Calculated properties

According to vdW-DF-cx, Hf3Nb3C4 (P3m1) (at 8 GPa) has a density of electronic states g(E) within roughly 0.2 eV on either side of the Fermi level of 0.565 states/eV per atom.
At the SevenNet-l3i5 (machine-learned potential) level, ordered SnZr0.5Ti0.5O3 (Pmm2) shows a formation energy of -2.3 eV per atom.
According to LDA, Hf2MoTiO8 (Pmm2) has a net spin moment of 0.2 μB per atom.
At the r2SCAN level, ordered SnS0.5Te0.5 (P4/mmm) (at 2 GPa) (remark: without LO-TO splitting) shows a highest phonon wavenumber at q = 0 (without LO–TO splitting) of 111 cm^-1.
According to PBE, InGa2As2Sb (P3m1) (remark: doubtful) has a density of electronic states g(E) within roughly 0.2 eV on either side of the Fermi level of 0.020 states/eV per atom.
According to PBE, YPt2Ga2 (I4/mmm) (-4.5% biaxial strain in the (110) plane, other dimensions held) (remark: doubtful) has an E(ε) − E(0) of 79.91 meV atom⁻¹.
At the PBE level, CaAg2ZrTe4 (Cmm2) shows a CBM effective mass of 0.51 m_0.
At the PBE level, ordered Ga0.75Al0.25P0.75As0.25 (Cm) (+3% biaxial strain in the (010) plane) shows a volume of 23 Å³/atom.
According to PBE, ordered Sn3.5Ge1.5Pb (P3m1) has a mass density of 5.899 g/cm^3, an average nearest-neighbour interatomic distance of 2.760 Å, a lattice parameter along the a axis of 4.582 Å, a cell parameter along the c axis of 22.66 Å and a mean distance between the Pb site and its first-shell neighbors of 2.865 Å.
According to LDA, GeSi7 (R3m) has a lattice parameter along the a axis of 3.845 Å, a cell parameter along the c axis of 37.63 Å, a mass density of 2.784 g/cm^3, an average nearest-neighbour interatomic distance of 2.346 Å, a minimum first-shell coordination distance d_min of Ge of 2.365 Å and a distance from germanium to the furthest atom in its first coordination sphere of 2.385 Å.
At the PBEsol level, ordered Mg0.5Zn0.5O (Ima2) shows a hole eff. mass (directional harmonic avg.) of 0.790 m_0.
According to optB88-vdW, PdPtSe2 (R3m) (on the lattice of PdPtTe2) has a density of electronic states g(E) within roughly 0.2 eV on either side of the Fermi level of 0.706 states/eV per atom and a mean Fermi velocity ⟨vF⟩ of 4.537 10⁵ m/s.
At the PBE+D3(BJ) level, GeS2 (germanium disulphide) (P42/nmc) shows a bulk modulus K of 34 GPa. In the lab, GeS2 (amorphous) shows a bulk modulus of 13.5 GPa.
At the PBEsol level, Gd2O2Se (gadolinium oxyselenide) (P-3m1) shows a net spin moment of 2.8 μB per atom.
According to PBE, a 2D form of ordered W0.5Mo0.5Se0.75S0.25Te (remark: doubtful) has a hole eff. mass (directional harmonic avg.) of 0.724 m_0.
At the PBE level, WGeSi (I4mm) (+0.5% biaxial strain in the (001) plane) shows a (001) out-of-plane strain of -0.208 %.
According to MEAM (force field), MnFeCo6 (Fm-3m) has a GH of 79.42 GPa, an isotropic Young's modulus in the Voigt–Reuss–Hill (VRH) scheme of 210.7 GPa, a C11 of 272.1 GPa, a C12 of 166.7 GPa, a C44 of 104.6 GPa and a Voigt-Reuss-Hill Poisson ratio ν_VRH of 0.326.
According to PBE, argutite (germanium oxide) (+2.4% biaxial strain in the (001) plane, other dimensions held) has an E(ε) − E(0) of 11.61 meV atom⁻¹ and a ⟨σ∥⟩ (tension positive) of 7.843 GPa.
At the LDA level, In3PAsSb (Imm2) (remark: doubtful) shows a Debye temperature ΘD from the average sound velocity of 231.0 K.
According to PBE+D3(BJ), In2GaSe4 (P3m1) has a mass density of 5.372 g/cm^3, an average nearest-neighbour interatomic distance of 2.585 Å, a lattice parameter along the a axis of 4.072 Å, a cell parameter along the c axis of 13.24 Å and a mean distance between the Se site and its first-shell neighbors of 2.642 Å.
According to PET-OMat-S (machine-learned potential), ZrNi6Si6 (P6/mmm) (+1.5% uniaxial strain along [0001], other dimensions held) has an E(ε) − E(0) of 3.309 meV atom⁻¹ and an applied uniaxial stress (σ > 0 for tension) of 5.738 GPa.
At the PBEsol level, In4Al2As3Sb3 (P3m1) (+1.6% uniaxial strain along [11-20]) shows an average lateral strain of -0.479 %.
According to r2SCAN, Fe6Co6PtNi (P4mm) has a density of electronic states g(E) within roughly 0.4 eV on either side of the Fermi level of 0.544 states/eV per atom, an electron spin polarization in an energy window around EF of -51.48 % and a maximum atom-resolved spin moment of 3.119 Bohr magnetons.
At the PBE level, Cd4S3Se (P3m1) shows a theoretical Eg^dir of 0.708 eV.
According to PBE, GePb2O6 (C222) (remark: doubtful) has a formation energy of -0.8 eV per atom.
At the r2SCAN level, HfCo5NiGe6 (Cmm2) (at 15 GPa) shows a net spin moment of 0.1 μB per atom.
According to MACE-MPA-0 (machine-learned potential), Ba2LaTaO6 (C2/m) has a GH of 45.31 GPa, an isotropic Young's modulus in the Voigt–Reuss–Hill (VRH) scheme of 121.2 GPa, a Voigt-Reuss-Hill Poisson ratio ν_VRH of 0.337, a longitudinal sound velocity vl (polycrystalline) of 5.165 km/s, a polycrystalline shear wave velocity of 2.562 km/s and a Debye temperature ΘD from the average sound velocity of 335.5 K.
According to PBEsol, ZrTaNb2N4 (Pmm2) (+2.4% biaxial strain in the (001) plane) has a density of electronic states g(E) within roughly 0.2 eV on either side of the Fermi level of 0.369 states/eV per atom, an E(ε) − E(0) of 23.61 meV atom⁻¹ and a ⟨σ∥⟩ (tension positive) of 14.38 GPa.
At the PBEsol level, ordered Pd2Si0.5Ge0.5 (P-6m2) shows a volume of 14 Å³/atom.
At the GW (G₀W₀@PBE) level, ScAlN2 (P3m1) (+2.4% uniaxial strain along [11-20]) shows a theoretical bandgap of 4.0 eV.
At the PBE level, ZnHfF6 (Fm-3m) (on the lattice of NiHfF6) shows a theoretical bandgap of 6.2 eV.
At the PBE level, HfPd4AuZn2 (R-3m) shows a volume of 16 Å³/atom.